Computed values

Task: estimate the PBEsol result for Sn₂GeN₄ (space group I-42d, #122) (remark: doubtful: the cell and its end members may not have kept one structure).
Answer: energy of mixing from Sn3N4 and Ge3N4 in the I-43d structure -5.830 meV/atom